First-principles data

rupture of the Si–N linkage of Si(NH2)2F-NHSiH3, a molecular model of silicon nitride, by F⁻ together with NH4⁺ in aqueous medium, with 3 extra water molecules treated explicitly, 1 mol L⁻¹ preassembled etchant, via an associative pathway by ωB97M-V/SMD//B3LYP-D4 (remark: this method missed its lab check) → electronic energy of the post-reactive complex measured from the reactants at infinite separation -146.2 kJ mol⁻¹
Si–O bond cleavage in SiH2(OSiH3)–OSiH3 (hydrogen silsesquioxane cluster model) by HF with H3O⁺ in aqueous solution, with 3 extra water molecules treated explicitly, 1 mol L⁻¹ preassembled etchant, via an associative pathway by ωB97M-V/SMD//B3LYP-D4 (remark: this method missed its lab check) → electronic energy of the post-reactive complex measured from the reactants at infinite separation -42.0 kJ mol⁻¹
HF-mediated Si–Ge bond scission in the SiGe model cluster Si(GeH3)2(OH)-GeH3 in water, microsolvated by 3 extra waters, 1 mol/L etchant, associative route by ωB97M-V/SMD//B3LYP-D4 (remark: this method missed its lab check) → electronic energy of the post-reactive complex measured from the reactants at infinite separation -123.4 kJ mol⁻¹
wet-etch step in which aqueous HF2⁻ breaks the Si-O bond of the SiO2 cluster model Si(OSiH3)2(OH)-OH, microsolvated by 3 extra waters, 1 mol/L etchant, associative route by ωB97M-V/SMD//B3LYP-D4 (remark: this method missed its lab check) → electronic energy of the post-reactive complex measured from the reactants at infinite separation -57.3 kJ mol⁻¹
aqueous cleavage of the Si-N bond of SiF3-NHSiH3 (a cluster model of silicon nitride) by water (helped by acetic acid), microsolvated by 3 extra waters, 1 mol/L etchant, associative route by ωB97M-V/SMD//B3LYP-D4 (remark: this method missed its lab check) → electronic energy of the post-reactive complex measured from the reactants at infinite separation -117.1 kJ mol⁻¹
Ge–Ge scission by HF in aqueous media (germanium modeled as the GeH(GeH3)F–GeH3 cluster), microsolvated by 3 extra waters, 1 mol/L etchant, associative route by ωB97M-V/SMD//B3LYP-D4 (remark: this method missed its lab check) → electronic energy of the post-reactive complex measured from the reactants at infinite separation -36.1 kJ mol⁻¹
Al–O bond cleavage in Al(OH)F(H2O)-OAl(OH)2(H2O) (a cluster model of Al2O3) by H2O2 in aqueous solution with the reagent's O–O bond left intact, pathway with the entering group first bound to the metal, at 1 M etchant with 3 more explicit waters by ωB97M-V/SMD//B3LYP-D4 (remark: this method missed its lab check; includes the metal's uptake of water; the metal may hold too few waters; forms with a further bridge, which can be much lower, were left out) → electronic energy of the post-reactive complex measured from the reactants at infinite separation -60.6 kJ mol⁻¹
aqueous cleavage of the Si-N bond of Si(OPO(OH)2)(OH)2-NHSiH3 (a cluster model of nitride in phosphoric acid) by acid hydrolysis with H3O⁺, microsolvated by 3 extra waters, 1 mol/L etchant, associative route by ωB97M-V/SMD//B3LYP-D4 (remark: this method missed its lab check) → electronic energy of the post-reactive complex measured from the reactants at infinite separation -122.0 kJ mol⁻¹
the aqueous cleavage of the Si-Ge bond of Si(OH)3-GeH3 (a cluster model of SiGe) by HF2⁻, 3 further explicit waters, etchant at 1 mol/L, associative path by ωB97M-V/SMD//B3LYP-D4 (remark: this method missed its lab check) → electronic energy of the post-reactive complex measured from the reactants at infinite separation -157.4 kJ mol⁻¹
the aqueous cleavage of the Si-N bond of SiF3-NHSiH3 (a cluster model of silicon nitride) by water (helped by F⁻), 3 further explicit waters, etchant at 1 mol/L, associative path by ωB97M-V/SMD//B3LYP-D4 (remark: this method missed its lab check) → electronic energy of the post-reactive complex measured from the reactants at infinite separation -115.3 kJ mol⁻¹
wet-etch step in which aqueous HF2⁻ breaks the B-N bond of the SiBN cluster model B(OH)2-NHSiH3, microsolvated by 3 extra waters, 1 mol/L etchant, associative route by ωB97M-V/SMD//B3LYP-D4 (remark: this method missed its lab check) → electronic energy of the post-reactive complex measured from the reactants at infinite separation -50.7 kJ mol⁻¹
the aqueous cleavage of the Ge-Cl bond of Ge(OH)3-Cl by OH⁻, 3 further explicit waters, etchant at 1 mol/L, associative path by ωB97M-V/SMD//B3LYP-D4 (remark: this method missed its lab check) → electronic energy of the post-reactive complex measured from the reactants at infinite separation -156.4 kJ mol⁻¹
hydrolysis of the Si–N bond in the silicon nitride cluster model Si(NH2)(OH)2-N(SiH3)2 by water in aqueous solution, pure water, 3 explicit water molecules added, via the associative pathway by ωB97M-V/SMD//B3LYP-D4 (remark: this method missed its lab check) → electronic energy of the post-reactive complex measured from the reactants at infinite separation -96.3 kJ mol⁻¹
HF-mediated Si–O bond scission in the SiO2 model cluster Si(OSiH3)3-OSiH3 in water, microsolvated by 3 extra waters, 1 mol/L etchant, associative route by ωB97M-V/SMD//B3LYP-D4 (remark: this method missed its lab check) → electronic energy of the post-reactive complex measured from the reactants at infinite separation -38.7 kJ mol⁻¹
aqueous cleavage of the B-N bond of B(OH)2-NHBH2 (a cluster model of boron nitride) by HF, microsolvated by 3 extra waters, 1 mol/L etchant, associative route by ωB97M-V/SMD//B3LYP-D4 (remark: this method missed its lab check) → electronic energy of the post-reactive complex measured from the reactants at infinite separation -60.5 kJ mol⁻¹
HF-mediated Si–N bond scission in the SiBN model cluster Si(NH2)3-NHBH2 in water, microsolvated by 3 extra waters, 1 mol/L etchant, associative route by ωB97M-V/SMD//B3LYP-D4 (remark: this method missed its lab check) → electronic energy of the post-reactive complex measured from the reactants at infinite separation -155.4 kJ mol⁻¹
the aqueous cleavage of the Si-N bond of SiF3-NHSiH3 (a cluster model of silicon nitride) by HCl, 3 further explicit waters, etchant at 1 mol/L, its parts already together, associative path by ωB97M-V/SMD//B3LYP-D4 (remark: this method missed its lab check) → electronic energy of the post-reactive complex measured from the reactants at infinite separation -82.1 kJ mol⁻¹
HF/H3O⁺ pathway for Si–N cleavage of the SiO_xN_y model cluster Si(NHSiH3)(OSiH3)(OH)-NHSiH3 in water, with 3 extra water molecules treated explicitly, 1 mol L⁻¹ preassembled etchant, via an associative pathway by ωB97M-V/SMD//B3LYP-D4 (remark: this method missed its lab check) → electronic energy of the post-reactive complex measured from the reactants at infinite separation -163.3 kJ mol⁻¹
the aqueous cleavage of the Ge-O bond of GeCl(OH)2-OGeH3 (a cluster model of GeO2) by OH⁻, 3 further explicit waters, etchant at 1 mol/L, associative path by ωB97M-V/SMD//B3LYP-D4 (remark: this method missed its lab check) → electronic energy of the post-reactive complex measured from the reactants at infinite separation -124.1 kJ mol⁻¹
Ge–Ge bond cleavage in the SiGe cluster model Ge(SiH3)2(OH)-GeH3 by OH⁻ in aqueous solution, microsolvated by 3 extra waters, 1 mol/L etchant, associative route by ωB97M-V/SMD//B3LYP-D4 (remark: this method missed its lab check) → electronic energy of the post-reactive complex measured from the reactants at infinite separation -36.7 kJ mol⁻¹
Ge-Ge scission by OH⁻(aq) (Ge model cluster: Ge(GeH3)(OH)2-GeH3), microsolvated by 3 extra waters, 1 mol/L etchant, associative route by ωB97M-V/SMD//B3LYP-D4 (remark: this method missed its lab check) → electronic energy of the post-reactive complex measured from the reactants at infinite separation -59.4 kJ mol⁻¹
F⁻-induced scission of the In–O bond of In(OH)2(H2O)-OSi(OH)3 (a model cluster for In silicate) in water, pathway with the entering group first bound to the metal, at 1 M etchant with 3 more explicit waters by ωB97M-V/SMD//B3LYP-D4 (remark: this method missed its lab check; includes the metal's uptake of water; the metal may hold too few waters; forms with a further bridge, which can be much lower, were left out) → electronic energy of the post-reactive complex measured from the reactants at infinite separation -92.6 kJ mol⁻¹
acidic Si–O hydrolysis (cluster: Si(OSiH3)(OH)F-OSiH3, model for: SiO2, etchant: aq. H3O⁺), microsolvated by 3 extra waters, 1 mol/L etchant, associative route by ωB97M-V/SMD//B3LYP-D4 (remark: this method missed its lab check; probably too high, as the hydronium must stay beside the bond) → electronic energy of the post-reactive complex measured from the reactants at infinite separation -23.4 kJ mol⁻¹
aqueous cleavage of the Si-N bond of Si(NH2)3-NHSiH3 (a cluster model of silicon nitride) by water (helped by NH4⁺), microsolvated by 3 extra waters, 1 mol/L etchant, associative route by ωB97M-V/SMD//B3LYP-D4 (remark: this method missed its lab check) → electronic energy of the post-reactive complex measured from the reactants at infinite separation -137.6 kJ mol⁻¹
the aqueous cleavage of the Si-N bond of Si(OH)3-NH2 (a cluster model of silicon nitride) by acid hydrolysis with H3O⁺, 4 further explicit waters, etchant at 1 mol/L, associative path by ωB97M-V/SMD//B3LYP-D4 (remark: this method missed its lab check) → electronic energy of the post-reactive complex measured from the reactants at infinite separation -150.0 kJ mol⁻¹
wet-etch step in which aqueous HF2⁻ breaks the Y-O bond of the Y2O3 cluster model YF2(H2O)-OY(OH)2(H2O), pathway with the entering group first bound to the metal, at 1 M etchant with 3 more explicit waters by ωB97M-V/SMD//B3LYP-D4 (remark: this method missed its lab check; includes the metal's uptake of water; the metal may hold too few waters; forms with a further bridge, which can be much lower, were left out) → electronic energy of the post-reactive complex measured from the reactants at infinite separation -186.5 kJ mol⁻¹
aqueous cleavage of the Si-Sb bond of SiH2(OH)-SbH2 (a cluster model of antimony-doped silicon) by F⁻, microsolvated by 3 extra waters, 1 mol/L etchant, associative route by ωB97M-V/SMD//B3LYP-D4 (remark: this method missed its lab check) → electronic energy of the post-reactive complex measured from the reactants at infinite separation -91.3 kJ mol⁻¹
the aqueous cleavage of the Si-C bond of SiF-CH2 at a corner of the cage Si4(CH2)6, whose other corners bear H (a cluster model of SiC) by water, 3 further explicit waters, in pure water, associative path by ωB97M-V/SMD//B3LYP-D4 (remark: this method missed its lab check) → electronic energy of the post-reactive complex measured from the reactants at infinite separation -101.8 kJ mol⁻¹
the aqueous cleavage of the Si-O bond of Si(OH)3-OAs(OH)2 (a cluster model of arsenic-doped oxide) by water, 3 further explicit waters, in pure water, associative path by ωB97M-V/SMD//B3LYP-D4 (remark: this method missed its lab check) → electronic energy of the post-reactive complex measured from the reactants at infinite separation -43.4 kJ mol⁻¹
HBr-mediated In–As bond scission in the InAs model cluster In(OH)2(H2O)-AsH2 in water, 3 extra explicit H2O, [preassociated etchant] = 1 M, via initial coordination of the entering group to the metal by ωB97M-V/SMD//B3LYP-D4 (remark: this method missed its lab check; includes the metal's uptake of water; the metal may hold too few waters) → electronic energy of the post-reactive complex measured from the reactants at infinite separation -67.5 kJ mol⁻¹
the aqueous cleavage of the Si-N bond of Si(NHSiH3)(OH)2-NHSiH3 (a cluster model of silicon nitride) by water, 3 further explicit waters, in pure water, associative path by ωB97M-V/SMD//B3LYP-D4 (remark: this method missed its lab check) → electronic energy of the post-reactive complex measured from the reactants at infinite separation -65.4 kJ mol⁻¹
Al–O bond cleavage in AlF2(H2O)-OAl(OH)2(H2O) (a cluster model of Al2O3) by H2O2 in aqueous solution with the reagent's O–O bond left intact, pathway with the entering group first bound to the metal, at 1 M etchant with 3 more explicit waters by ωB97M-V/SMD//B3LYP-D4 (remark: this method missed its lab check; includes the metal's uptake of water; the metal may hold too few waters; forms with a further bridge, which can be much lower, were left out) → electronic energy of the post-reactive complex measured from the reactants at infinite separation -56.9 kJ mol⁻¹